DFT results

- RbGaO2 in I-42d: HSE06 hybrid DFT calculated least direct gap 4.85 eV, calculated band gap with spin-orbit coupling 4.81 eV, density 4.74 g/cm³, energy above competing phases -92 meV/atom
- ZrSn3O8 in P21212: HSE06 hybrid DFT calculated least direct gap 4.12 eV
- orthorhombic Cs₃NbSe₄ in Pnma: HSE06 hybrid DFT calculated least direct gap 2.99 eV, calculated band gap with spin-orbit coupling 2.96 eV, density 4.07 g/cm³, energy above competing phases -159 meV/atom
- TaNBrCl in C2/m: HSE06 hybrid DFT calculated least direct gap 3.13 eV, calculated band gap with spin-orbit coupling 3.00 eV
- La2Ti3O7Se2 in Cmc21: HSE06 hybrid DFT calculated least direct gap 1.92 eV, calculated band gap with spin-orbit coupling 1.75 eV, density 4.85 g/cm³, energy above competing phases 69 meV/atom
- Tl2Sc4O7 in C2/m: r2SCAN+rVV10 calculated least direct gap 2.80 eV
- cubic Y₂Ni₂O₇ in Fd3̄m: r2SCAN+U calculated least direct gap 1.04 eV
- scheelite-type cerium(IV) germanate: HSE06 hybrid DFT calculated least direct gap 3.28 eV
- tetragonal Zn₄Po₃Se in I4̄2m: HSE06 hybrid DFT calculated least direct gap 0.80 eV, calculated band gap with spin-orbit coupling 0.08 eV
- tetragonal Cu₂MgAl₃PS₅ in P4̄: HSE06 hybrid DFT calculated least direct gap 2.74 eV
- orthorhombic Sr₃Hf₂O₇ in Ccce: HSE06 hybrid DFT calculated least direct gap 5.73 eV
- monoclinic K₂Zn₂O₃ in P2₁/c: HSE06 hybrid DFT calculated least direct gap 3.15 eV
- triclinic NaCr₄Tc(CO)₂₀(C₂HNF₂)₃(CN)F₂ in P1: HSE06 hybrid DFT calculated least direct gap 2.11 eV
- Pr2TeF4 in R-3m: HSE06 hybrid DFT (remark: 4f levels left out) calculated least direct gap 3.29 eV
- Sr2ZnIrO6 in P21/c: HSE06 hybrid DFT calculated least direct gap 1.77 eV
- KZn6S6Cl in Pmn21: HSE06 hybrid DFT calculated least direct gap 3.39 eV